Calculations on diffusion of interstitial N in TiSi<sub>2</sub> in Cmcm with r2SCAN (remark: not checked against measurements; an unconverged hop may be higher) yield a migration barrier for diffusion within the (010) plane (without zero-point energy) of 1.12 eV and a migration barrier for diffusion within the (010) plane (with zero-point energy) of 1.09 eV.